At the r2SCAN level, Al2CoFe (#123) shows a volume per atom of 12 Å^3/atom.
According to HSE06, U3V2O11(SeO4)3 (C2) has a calculated band gap of 3.6 eV.
At the HSE06 level, CaGd2BeAl2Si2O12 (I41/acd) (remark: the magnetic order is undecided) shows a net magnetization of 0.0 μB/atom.
At the r2SCAN level, MnCo2Rh6 (P-31m) shows a net magnetization of 0.2 μB/atom.
At the r²SCAN+rVV10 level, Bi2Co4Ni5S8 (#12) shows a ΔEf of -0.4 eV per atom.
At the r2SCAN level, Sc6Zr3Ti7N16 (R-3m) (no spin) shows a volume per atom of 11 Å^3/atom.
According to r2SCAN, the (121) surface of Be8BiGe8P15 (#1) (remark: may be polar) has an E_surf of 1.1 J m-2.
According to r2SCAN, the (001) surface of Hf4N5 (#87) has a work function φ of 2.8 eV.
At the r2SCAN level, SrBi2B4O10 (P-1) shows an elongation of the Wulff shape of 1.04, a flatness of the equilibrium crystal habit of 1.36, a Wulff area fraction of the main facet family of 23 %, a Wulff-shape surface energy Σγ_hkl A_hkl/ΣA_hkl of 0.60 J m-2, a formation energy of a 5-nanometer particle of -2.323 eV per atom and a Wulff shape sphericity Ψ of 0.89.
According to r2SCAN, AgCu3I4 (#31) has a ΔEf of -0.2 eV per atom.
According to r2SCAN, Ga2Pd3Sn4 (#164) has a bulk modulus B0 of 91 GPa.
According to r2SCAN, the (001) surface of O6SrTa2 (#123) (on: cation) (remark: with the H2O split) has an adsorption energy for H2O bound to a cationic metal or metalloid centre of -1.81 eV and an E_ads(H2O) − E_ads(NH3) on a metal or metalloid ion of 0.16 eV.
According to QSGW, CsMg4Sb3 (P4/mmm) has a lowest direct quasiparticle bandgap at the QSGW level of 2.34 eV.
At the r2SCAN level, the (10-3) surface of O12Rb2Ta2TeW (#12) (remark: perhaps lowered by a distortion) shows an E_surf of 0.9 J m-2.
According to r2SCAN, the (111) surface of Ag12Sc (#204) has an E_surf of 1.0 J m-2.
At the r²SCAN+rVV10 level, CsScSeS (R3m) shows a ΔEf of -1.9 eV per atom.
At the r2SCAN level, the (101) surface of Ca5La2O24Ti8 (#6) shows an E_surf of 1.2 J m-2.
According to r²SCAN+U, MgMn2NiO6 (#148) has a mass per unit volume of 5.01 g/cm^3 and an energy above the convex hull of competing phases of 0 meV atom⁻¹.
According to r2SCAN, the (0001) surface of Lu6Zr13N20 (R-3m) has a work function φ of 6.6 eV.
According to r2SCAN, AuHfInPd (#216) has a bulk modulus B0 of 153 GPa.
At the r²SCANh level, Be49C17N10 (#216) shows a volume per atom of 7 Å^3/atom.
At the HSE06 level, Cs2O3Zr (#63) shows a calculated band gap of 5.4 eV.
At the r2SCAN level, Co2Si2Y (#139) shows a root-mean-square band velocity at EF of 4.65 10⁵ m/s, an ωp (E ∥ a) of 3.47 eV, an ωp,b of 3.47 eV and a plasma frequency ωp along c of 5.06 eV.
At the r2SCAN level, InAs3O9 (Pna21) shows a volume per atom of 17 Å^3/atom.